Task: estimate the r2SCAN result for rhombohedral Ir4Ru5 (space group R-3m).
Answer: calculated band gap 0.00 eV

Q: What does r2SCAN give for Ag2CuPS4 (space group Pmn21)?
A: The calculated band gap is 1.39 eV.

Task: estimate the r2SCAN+rVV10 result for rhombohedral PbGe2I6 (space group R-3m).
Answer: calculated band gap 2.14 eV

Q: What does HSE06 give for triclinic ReZr15O32 (space group P1)?
A: The calculated band gap is 3.17 eV.

Task: estimate the HSE06 with spin-orbit coupling result for galena (PbS) (space group Fm-3m).
Answer: calculated band gap 0.30 eV
In the lab, it shows a band gap of 0.42 eV (NaCl type).

Q: What does r2SCAN give for tetragonal In2BeSiN4 (space group I-4)?
A: The calculated band gap is 2.16 eV.

Task: estimate the r2SCAN+rVV10 result for rhombohedral GdSbI6 (space group R3).
Answer: calculated band gap 2.35 eV

Q: What does HSE06 give for tetragonal SnHfO4 (space group I41/a)?
A: The calculated band gap is 4.93 eV.

Task: estimate the r2SCAN result for CrB-type VB.
Answer: calculated band gap 0.00 eV
Measurements on it find a band gap of 0 eV (metallic, no gap).

Q: What does HSE06 give for orthorhombic MoErN2 (space group Pnma) (remark: 4f levels left out)?
A: The calculated band gap is 0.00 eV.

Task: estimate the r2SCANh result for triclinic PbCd7Si8As4P12 (space group P1).
Answer: calculated band gap 0.43 eV

Q: What does HSE06 give for BaSb2O4 (space group C2/m)?
A: The calculated band gap is 4.12 eV.

Task: estimate the revTPSS result for Sc5Si3 (space group P63/mcm).
Answer: calculated band gap 0.00 eV
Experimentally, it has a band gap of 0 eV (metallic, no gap).

Task: estimate the HSE06 result for tetragonal Bi2ErO4Cl (space group P4/mmm) (remark: 4f levels left out).
Answer: calculated band gap 2.46 eV

Task: estimate the r2SCAN result for hexagonal Mo2N (space group P63/mmc).
Answer: calculated band gap 0.00 eV
As measured, Mo2N (phase not stated) has a band gap of 0 eV (a metal, no gap).

Q: What does r2SCAN+rVV10 give for tetragonal Zn3As2 (space group P42/nmc)?
A: The calculated band gap is 0.22 eV.
As measured, Zn3As2 (α) has a band gap of 0.93 eV (298 K).

Task: estimate the an optimally tuned hybrid with spin-orbit coupling result for rhombohedral MoIn6O12 (space group R-3).
Answer: calculated band gap 3.86 eV

Task: estimate the HSE06+D3 result for orthorhombic Sn3TiO8 (space group Immm).
Answer: calculated band gap 3.92 eV

Q: What does DD-RSH-CAM with spin-orbit coupling give for ZnBeO2 (space group Pna21)?
A: The calculated band gap is 6.56 eV.

Task: estimate the r2SCAN+U result for tetragonal ordered SrHf0.125Ti0.875O3 (space group I4mm).
Answer: calculated band gap 2.49 eV

Q: What does GW (G₀W₀@r2SCAN) give for trigonal BaGe4O9 (space group P321) (start: r²SCAN)?
A: The calculated band gap is 6.16 eV.

Task: estimate the r2SCANh result for triclinic Ta16AgLi15O48 (space group P-1).
Answer: calculated band gap 3.22 eV

Q: What does HSE06 give for SrCaAuN (space group Cmcm)?
A: The calculated band gap is 0.00 eV.

Q: What does HSE06 give for orthorhombic CuAsSe (space group Pnma)?
A: The calculated band gap is 0.15 eV.